formula	space group	system	theory	remark	electronic DOS in a window of about ±0.4 eV centered on the Fermi energy [states/eV per atom]
HfZrGe2As2	P4mm	-	HSE12	-	0.238
La3In5 intermetallic	Cmcm	Ga substitutional on In (Ga_In) (site 2 of 3), 10% Ga substitution	mBEEF	-	0.726
AgCuIn2Bi2 intermetallic	F222	neutral Ag vacancy defect (Vac_Ag), 36-atom simulation cell	rev-vdW-DF2	-	0.404
HfPt6Cu intermetallic	P4/mmm	neutral Cu on the Pt site (Cu_Pt) (next to 4 Hf and 8 Pt), 32-atom simulation cell	r²SCAN+SOC	-	0.720
MgLa2Sn9 intermetallic	P4/mmm	neutral La vacancy defect (Vac_La), 24-atom simulation cell	MS-PBEl	-	0.502
AgAuSn8 intermetallic	P2/c	-	DFT-LDA	-	0.437
P3 S4 Sc8	C2/m	neutral S vacancy defect (Vac_S) (site 3 of 3), 30-atom simulation cell	HSE06 hybrid DFT	-	0.360
Sr4Nb3O10 (strontium niobium oxide)	I4/mmm	Ba substitutional on Sr (Ba_Sr) (9-fold site), substitution level 1/8	r²SCAN+SOC	-	0.257
TaSn4S7Se3	P3m1	-	mBEEF	-	0.165
CaY6Se8	Fm-3m	neutral Ca vacancy, 60-atom cell	MS0	doubtful	0.360
Ti6PtSn2 intermetallic	P-62m	Cd substitutional on Sn (Cd_Sn), substitution level 1/6	SCAN	-	1.038
BaCaMg	I4mm	-	rMGGAC	-	1.011